With r2SCAN ΔSCF on r2SCAN+rVV10 geometries, we obtain for a Cl atom (bonded to O of the surface) of reacted Cl2 (split into Cl (on Hf) and Cl (on O)) on bare monoclinic HfO2(001) (coverage 0.95 per nm²) (remark: not checked against measurements; the surface is metastable, as it has a lower form; other products may be lower; less sure, as electrons probably drifted into a level that the hole pulls down) a BE(Cl 2p3/2) − BE(Cl 2p3/2, Cl bonded to Cl in Cl2 gas) of -1.42 eV and a final-state contribution ΔE_final to the Cl 2p3/2 BE shift from Cl bonded to a neighboring Cl in gaseous Cl2 of -2.02 eV.

Calculations on the band of the antisymmetric Sn-Cl stretch of Cl bonded to Sn (2 modes per cell) at the reacting site after the step SnCl4(g) → SnCl3* + Cl* (at two bonded surface atoms (bare Si and bare Si)) on (110)-oriented silicon with hydrogen surface termination outside the reaction site (A_cell = 1.3 nm²) with PBEsol (remark: not checked against measurements; the product may have lower forms; rough, from few k-points) yield an IR intensity per cell summed over both in-plane directions of 160 km/mol.

With PBEsol on HSE06 geometries, we obtain for a defect pair of Si substituting for Y and N substituting for O in cubic yttria (space group Ia-3, cubic) (charge -1, spin 1/2, on the Y site with 6 O at a mean 2.28 Å, about C1 symmetry, nucleus: Y with 6 O at 2.19 to 2.62 Å, with the most spin) (remark: hardly checked against measurements for such a metal; this charge is never the stable one; the orbital term is left out, and may be large; the isotropic part lacks core polarization) an isotropic hyperfine constant a of yttrium-89 of -79.0 MHz and an anisotropic ⁸⁹Y hyperfine parameter b (A∥ = a + 2b) of -3.77 MHz.

With ωB97M-V//ωB97X-D3(BJ), we obtain for the gas-phase dissociation TaCl4(Me-amd)⁻ → TaCl3(Me-amd) + Cl⁻ (Me-amd: N,N'-dimethylacetamidinato) (remark: not checked against measurements) a D(0 K) of 2.23 eV.

Calculations on Sr substituting for Hf in ordered Hf0.5Zr0.5O2 (space group Pc, monoclinic) (overall spin moment 2 μB when the defect charge is +2, 1 μB when it is +1) with HSE06 (remark: the same atoms are lower as another defect; from an extrapolated curve; such values missed their lab check) yield a Franck–Condon shift dFC in charge state +2, from the geometry of charge state +1 of 1.29 eV and a S (q = +2, from the q = +1 geometry) of 40.

With HSE06, we obtain for an O vacancy in the near-interface region of crystalline monoclinic ZrO2(001) on amorphous SiO2 (1.8 Å into monoclinic ZrO2 from interface 2, site bonded to 3 Zr) (remark: one site in one model; not converged with the cell's size; this method missed its lab check; includes rebonding) a vertical level above the valence band of monoclinic ZrO2, charge +2 to +1 of 5.26 eV, an E_relax after vertical transition (+2 → +1) of 1.14 eV, a vertical level above the valence band of monoclinic ZrO2, charge +1 to +2 of 2.45 eV, an E_relax after vertical transition (+1 → +2) of 1.67 eV and a mass-weighted displacement ΔQ between charge states +2 and +1 of 13.6 amu^½ Å.

Calculations on the reaction O-InMe2* + H2O → O-InMe(OH)* + CH4 (co-reactant's ligand exchange; following O-H* + InMe3 → O-InMe2* + CH4; the grafted In is bonded to one O and one OH of the surface) on (0001) surface of α-Al2O3, hydroxylated with 15.3 bridging OH per nm² (lateral cell size 1.37 nm²) with transition-state theory on RPBE//r2SCAN+rVV10 (remark: r2SCAN+rVV10 missed its lab check on barriers) yield a log10 of the rate constant (s⁻¹) for reaction from the adsorbed state at 300 °C of 5.5 and a log10 of the rate constant (s⁻¹) for reaction from the adsorbed state at 400 °C of 6.7.

Calculations on scission of the boron–oxygen bond of B(OH)F-OSi(OH)3, a cluster model of borosilicate glass, by HF2⁻ accompanied by NH4⁺ in water (associative reaction path, 1 M etchant as a preformed complex, 3 added explicit waters) with ωB97M-V/SMD//B3LYP-D4 (remark: this method missed its lab check) yield a relative Gibbs energy of the pre-reactive complex (25 °C, separated reactants as zero) of 4.9 kJ/mol, an activation free energy from the separated reactants to the first transition state (B–F bond formation) at 25 °C of 21.3 kJ/mol, a Gibbs free energy of the first intermediate (adduct) relative to the separated reactants at 25 °C of -21.2 kJ/mol, a Gibbs free energy of the second transition state (H transfer) relative to the separated reactants at 25 °C of 8.4 kJ/mol, a Gibbs free energy change from the separated reactants to the second intermediate, an adduct, at 25 °C of 6.4 kJ/mol and a relative free energy of the product complex (PC) at 25 °C, with the sum of the isolated reactants set to zero of -40.3 kJ/mol.

With RPBE//rev-vdW-DF2, we obtain for the reaction MoCp2Cl2* + Zn* → MoCp2Cl* + ZnCl* on Mo(110) precovered with 14.3 Zn per nm² (1.75 nm² cell) (remark: the path may rise further; only an estimate, as no saddle converged) a reaction barrier referenced to the separately adsorbed reactants of 0.25 eV.

Calculations on initially bare α-quartz SiO2(0001), closed by siloxane bridges, after replacing 0.7 O per nm² by S (A = 1.44 nm² per surface cell) with r2SCAN+rVV10 (remark: from a provisional projection) yield a baseline mean ICOHP per surviving Si–O back bond, prior to modification, surface Si that goes on to bond 1 added S of -9.06 eV and a mean ICOHP of remaining silicon–oxygen back bonds after the modification at surface Si attached to 1 added S of -8.76 eV.

Calculations on a surface Zn atom (bonded to 3 O, and to N of the adsorbate; 1.4 Å below the adsorbate-free surface's top heavy atom) beside intact adsorbed pyridine on hydroxylated (0001) slab of wurtzite ZnO (bridging OH: 5.6 nm⁻²) (adsorbate coverage of 0.92 per nm²) with HSE06 ΔSCF on r2SCAN+rVV10 geometries (remark: the slab has an unscreened polarization field; the slab's own field lowers the top's lines by roughly 0.2 eV against the substrate's; a bond of the surface opens) yield a Zn 2p3/2 BE shift from the substrate signal of 0.38 eV.

Calculations on InSb (space group F-43m) doped with 2.3×10²⁰ cm⁻³ Si occupying 1.56% of the In sublattice (regular array of uncharged dopant atoms, r2SCAN+rVV10-optimized cell of the undoped host, spin-orbit effects omitted) with TASK on r2SCAN geometries (remark: not checked against measurements) yield a number of conduction electrons per impurity atom of 1.

Calculations on hydrogen interstitial defect in amorphous Al-Sn-Zn oxide of metal composition Al:Sn:Zn = 1:2:4 with HSE06 (relaxed in HSE06) (remark: a learned potential made the glass; not checked against measurements; in r2SCAN it would probably ionise first at some sites) yield a lowest single-hop barrier, standard deviation over sites (q = -1, H moves among the metals) of 0.42 eV.

Calculations on an O atom (bonded to 3 Zn; to 4 Zn without the defect; 3.76 Å from the defect) at an O vacancy holding one H (charge +1; as H on metal; the missing O was bonded to 1 In and 3 Zn; nearest metals In at 2.0 Å, Zn at 2.1 Å, Zn at 2.3 Å, Zn at 3.1 Å and Zn at 3.2 Å) in In-Zn-O in the amorphous phase (In:Zn at. ratio 1:5) with r²SCAN (remark: not checked against measurements; a learned potential made the glass; without the cell's charged background, about 0.2 eV higher per unit of positive charge; with the core hole its sign may differ) yield an initial-state oxygen 1s core-electron binding energy minus its mean value in the film without defects of -0.27 eV and an initial-state O 1s core-level shift (CLS) from the same atom's binding energy in the pristine structure of -0.43 eV.

With ωB97X-D3(BJ), we obtain for the transition state of the gas-phase abstraction Ru(CH3)Cp(CO)2 + NH2 → Ru(CH2)Cp(CO)2 + NH3 (doublet pathway) a C···H separation in the bond undergoing cleavage of 1.27 Å, a Mayer bond order (MBO) of the C–H bond being broken of 0.61, a length of the forming N–H bond of 1.34 Å and a MBO of the forming N–H bond of 0.47.

Calculations on an N atom (bonded to 4 Ga at 1.86 to 2.01 Å; 3.2 Å from the defect's centre; 6.1 Å into the GaN from the interface at the N face (000-1) of GaN) at an N vacancy (charge +3; 6.2 Å into the GaN from the interface at the N face (000-1) of GaN) in a stack of commensurately strained Al0.25Ga0.75N on (0001) GaN with r2SCAN ΔSCF on HSE06 geometries (remark: atoms' shifts narrowly missed their lab check; one small model of the interface; the alloy is an ordered stand-in) yield a defect-induced shift in the N 1s binding energy of the same atom of 1.22 eV.

With optB88-vdW//rev-vdW-DF2, we obtain for SiH3SiHSiH3 on the CH2CHCH2-modified NiSi2(111) slab (silicon termination, initial CH2CHCH2 surface density 5.2 per nm²) (lateral cell area: 1.15 nm²) (remark: the same calculation in rev-vdW-DF2 missed its lab check on clean surfaces; the surface itself rearranges; the layer has a lower arrangement that the search missed; the search may have missed a lower arrangement of the layer) a formation energy with SiH4(g) and H2(g) as reference states of 0.60 eV and a change in adsorbate binding energy from the clean surface (positive = weakened, negative = strengthened) of 1.49 eV.

With r²SCAN, we obtain for Ti migration by the vacancy mechanism in Hf (space group P63/mmc) (on Hf's site, paired with a vacancy of Hf) a magnetic moment of Ti at the transition state of 1.27 μ_B, a relaxation volume ΔV_rel at the transition state of -10.7 Å3 and a closest Ti-Hf contact in the saddle-point configuration of 2.84 Å.

With HSE06, we obtain for an O vacancy near an interface of the Hf0.5Zr0.5O2/SiO2/Si(001) stack (0.6 Å into the amorphous SiO2 from interface 2, the first interface of SiO2 with Hf0.5Zr0.5O2, at a site bonded to 2 Si) (remark: one site in one model; the carrier is trapped on other atoms nearby; not converged with the cell's size; this method missed its lab check) an effective U for charge state +1 of -2.81 eV.

Calculations on a Si vacancy with added H near the interface of pseudomorphic Si0.75Ge0.25 on Si(001) (3.4 Å from interface 1 on the Si0.75Ge0.25 side) with HISS (remark: one site in one model; a nearby site is lower; a lower state of another sort isn't counted; not checked against measurements) yield an energy released on binding a free H atom, with the defect in charge state 0 both before and after of 3.25 eV, an energy released on binding a free H atom, with the defect in charge state -1 both before and after of 3.31 eV and an energy released on binding a free H atom with the Fermi level in the middle of the Si0.75Ge0.25 band gap of 3.25 eV.

With HSE06, we obtain for an O vacancy near the interface of orthorhombic HfO2(100) on amorphous Al2O3 (interface 2 + 0.1 Å into o-HfO2, 1 aluminum + 2 hafnium neighbours) (remark: one site in one model) a total spin magnetic moment (q = +1) of 1 μ_B, a shortest interatomic distance across the vacant site, Al-Hf, for charge state q = +1 of 3.24 Å and a Hirshfeld spin population of the most spin-polarized atom, Hf, charge state +1 of 0.23 μ_B.

With PBEsol on r2SCAN geometries, we obtain for interstitial Ni in tantalum (space group P4_2/mnm, tetragonal) (remark: not checked against measurements) a dissolution energy of Ni, referenced to bulk Ni of 1.38 eV.

Calculations on a normal Si–N bond near the interface of Si3N4 with the polar faces of Al0.25Ga0.75N (1.1 Å into the amorphous Si3N4 from interface 2, the N face, (000-1), of Al0.25Ga0.75N against Si3N4, total charge 0, reaction: Si-N + H2O → Si-OH + H-N) with RPBE (remark: one path at one site in one model; the bonds that change differ from those named; an end point may not be fully relaxed; may include a change elsewhere in the stack; more than one step, with one saddle converged; not checked against measurements) yield a transition-state energy relative to the isolated neutral site and gas-phase H2O of 2.74 eV.

With HSE06 ΔSCF on r2SCAN+rVV10 geometries, we obtain for a C atom (in C5H5; bonded to 2 H and 2 C) of reacted MgCp2 (turned into C10H10ClMg (with Cl from the slab, on Cl and Si)) on dimerized (100) surface of Si0.5Ge0.5 with (2×1) periodicity and one chlorine atom adsorbed on each dimer atom (adsorbate coverage of 0.82 per nm²) (remark: its lab check passed, but had no case like this; one random arrangement of the alloy; other products may be lower) a C 1s BE (vs. E_vac of the adsorbate-free surface, one-point calibration to experiment) of 290.34 eV.

Calculations on an O atom (bonded to 2 Ga at 1.79 to 1.83 Å) in Ga-Zn-O in the amorphous phase (Ga:Zn at. ratio 2:1) (melt-quench model no. 3, without defects) with HSE06 on r2SCAN geometries (remark: such values missed their lab check; a learned potential made the glass) yield a ¹⁷O quadrupole coupling constant (C_Q) of -5.80 MHz.

With r2SCAN+rVV10, we obtain for a Ga atom (in CH3Ga; bonded to C, and to 3 Pt of the surface) of reacted GaMe3 (split into CH3Ga (on Pt) and 2 × CH3 (on Pt)) on bare Pt(111) surface (adsorbate coverage of 0.94 per nm²) (remark: other products may be lower) a gallium–carbon bond length of 1.94 Å, a distance from Ga to the nearest surface Pt atom of 2.44 Å, a longest Ga–Pt(surf) bond length of 2.48 Å and a height along the surface normal, measured from the adsorbate-free slab's topmost heavy atom of 1.9 Å.

Calculations on N substituting for O in rhombohedral LAO (overall spin moment 1 μB when the defect charge is 0, 0 μB when it is -1) with DD-r2SCAN (remark: such values missed their lab check) yield a classical (Franck-Condon) emission energy for radiative electron capture at charge 0 of 2.60 eV, a vertical photoionization energy for electron emission from charge state -1 of 4.79 eV, a vertical emission energy for radiative hole capture at charge state -1 of 1.46 eV and a vertical hole photoionization energy of the defect in charge state 0 of 3.64 eV.

With PBEsol, we obtain for CaTiO3 in the perovskite structure with 1 Na and 1 Ta substituting for Ca and Ti, respectively, per 8 f.u. (one stress-free quasi-random supercell, space group: P1, pseudocubic axes: a ≤ b ≤ c, single domain, temperature: 0 K, strain: fixed) (remark: the same calculation in r2SCAN+rVV10 missed its lab check; the perovskite cell's tilts and polarity may come from its cation order; seems to include a switch that may be irreversible; the cell is polar, so this may be a frozen ferroelectric's response; r2SCAN+rVV10 overestimates undoped CaTiO3's permittivity) a b-axis relative permittivity between −1 and +1 MV/cm of 165, an induced polarisation along the b axis at 1 MV/cm, in the stiffer sense of 11.49 μC/cm², an energy storage density at 1 MV/cm along b, in the stiffer direction of 4.36 J/cm³, a field-induced polarization at 1 MV/cm along b in the softer sense of 17.50 μC/cm² and a charged energy density for a b-axis field of 1 MV/cm with the dielectrically softer polarity of 4.58 J/cm³.

Calculations on Cu_i near the a-HfO2/a-InGaZn4O7 interface (d = 1.7 Å into a-InGaZn4O7 (interface 2), coordination 4 O for charge +3 and 3 O + 2 Zn for charge +1) with HSE06 (remark: one site in one model; includes a wider rearrangement of the stack; the defect moves or rebonds away from this site; its depth differs with its charge) yield an effective U for charge state +2 of 1.87 eV.

Calculations on an O atom (bonded to 2 In and 1 Zn; 3.74 Å from the defect) at an O vacancy (charge +2; the missing O was bonded to 1 In and 3 Zn; nearest metals Zn at 1.8 Å, Zn at 2.0 Å, In at 2.7 Å, Zn at 2.7 Å and In at 3.3 Å) in amorphous In-Zn oxide (In:Zn = 2:1) with r²SCAN (remark: not checked against measurements; a learned potential made the glass; without the cell's charged background, about 0.2 eV higher per unit of positive charge; with the core hole its sign may differ) yield an initial-state oxygen 1s core-electron binding energy minus its mean value in the film without defects of 0.12 eV and an initial-state O 1s core-level shift (CLS) from the same atom's binding energy in the pristine structure of 0.28 eV.

Calculations on an O atom (bonded to 1 In, 1 Ga and 1 Zn; 3.99 Å from the defect) at interstitial H (charge +1; as a hydroxyl; nearest metals In at 2.5 Å, Ga at 2.6 Å, In at 2.7 Å, In at 2.7 Å and In at 2.7 Å) in a-In–Ga–Zn–O with cation ratio In:Ga:Zn = 3:1:1 with r²SCAN (remark: such values missed their lab check; a learned potential made the glass) yield a ¹⁷O quadrupole coupling constant (C_Q) of 5.19 MHz and a ηQ of 0.35.

With HSE06 on r2SCAN geometries, we obtain for a Ga atom (bonded to 6 O; 3.08 Å from the defect) at interstitial H (charge -1; as a hydroxyl; nearest metals Ga at 2.5 Å, In at 2.5 Å, In at 2.7 Å, In at 2.7 Å and In at 2.8 Å) in In-Ga-O in the amorphous phase (In:Ga at. ratio 1:1) (remark: such values missed their lab check; a learned potential made the glass; it may ionize in a larger cell; metals trap two of the electrons, and in HSE06 such forms are almost never as stable as charge +1; includes a lasting rearrangement of the glass) a ⁷¹Ga NMR quadrupolar coupling parameter C_Q of -13.0 MHz.